With ωB97M-V/SMD//B3LYP-D4 with 12 explicit outer waters, we obtain for the deprotonation of [Ir(OH)(H2O)5]²⁺ in water to give [Ir(OH)2(H2O)4]⁺ and H⁺ (remark: this method missed its lab check; the method's mean absolute error on like measurements is 1.6 log units) a pK_a at 25 °C of 3.7 and a standard Gibbs free energy of reaction at 25 °C of 21.4 kJ/mol.